DFT (r2SCAN) gives monoclinic ZnP2S4 in Cc, monoclinic a ΔEf of -0.4 eV/atom. DFT (r2SCAN) gives hexagonal SnPtLu in P-62m, hexagonal a ΔEf of -1.1 eV/atom. DFT (r2SCAN) predicts that tetragonal Zn4Li10O9 in P42/nmc, tetragonal has a ΔEf of -1.9 eV/atom. DFT (r2SCAN) predicts that cubic Na3SbS4 in I-43m, cubic has a ΔEf of -0.9 eV/atom. r2SCAN+rVV10 gives tetragonal NbCu3Se4 in I-42m, tetragonal a ΔEf of -0.4 eV/atom. DFT (r2SCAN) gives orthorhombic ZnAg2SiO4 in C222, orthorhombic a ΔEf of -1.6 eV/atom. r2SCAN+rVV10 predicts that rhombohedral HgRaO2 in R-3m, rhombohedral has a ΔEf of -1.7 eV/atom. r2SCAN+rVV10 gives orthorhombic GeSO4 in Pnma, orthorhombic a ΔEf of -1.4 eV/atom. DFT (r2SCAN) predicts that hexagonal Zn4Y3CsTe2 in P-6m2, hexagonal has a ΔEf of -0.9 eV/atom. r2SCAN+rVV10 gives Sn2(BO3)I in P321 a ΔEf of -1.6 eV/atom. r2SCAN+rVV10 predicts that orthorhombic GaLuC in Cmcm, orthorhombic has a ΔEf of -0.5 eV/atom. DFT (r2SCAN) predicts that rhombohedral Sr3RbSbO6 in R-3c, rhombohedral has a ΔEf of -2.4 eV/atom. In experiments on Cs3AsO4 (phase not stated), the formation enthalpy is -2.1616 eV/atom (298.15 K). DFT (r2SCAN) predicts that orthorhombic Cs3AsO4 in Imm2, orthorhombic has a ΔEf of -1.8 eV/atom. hybrid DFT (HSE06) gives cristobalite-type BAsO4 a ΔEf of -1.8 eV/atom. DFT (r2SCAN) predicts that trigonal WAlBeN3 in P3m1, trigonal has a ΔEf of -1.1 eV/atom. DFT (r2SCAN) predicts that hexagonal PtBaSb in P-6m2, hexagonal has a ΔEf of -1.1 eV/atom. hybrid DFT (HSE06) predicts that BIBO (BiB3O6) has a ΔEf of -2.2 eV/atom. DFT (r2SCAN) predicts that Li2CaTi2N4 in I41/acd has a ΔEf of -1.3 eV/atom. DFT (r2SCAN) gives hexagonal Zn4NaAsTe3 in P63mc, hexagonal a ΔEf of -0.5 eV/atom. In the lab, Nb5Si3 (I4/mcm) shows a formation enthalpy of -451.9 kJ/mol (tetragonal, 298 K). DFT (r2SCAN) gives Nb5Si3 in I4/mcm a ΔEf of -0.7 eV/atom. DFT (r2SCAN) predicts that tetragonal PdCdF4 in I4/mcm, tetragonal has a ΔEf of -1.9 eV/atom. r2SCAN+D4 gives hexagonal NbI3 in P63/mcm, hexagonal a ΔEf of -0.6 eV/atom. r2SCAN+rVV10 predicts that rhombohedral Sc2OCl2 in R-3m, rhombohedral has a ΔEf of -2.7 eV/atom. Measurements on MoMgO4 (C2/m) find a formation enthalpy of -329.9 kcal/mol, or -2.384 eV/atom (298 K). DFT (r2SCAN) predicts that tetragonal MoMgO4 in P-421m, tetragonal has a ΔEf of -2.4 eV/atom.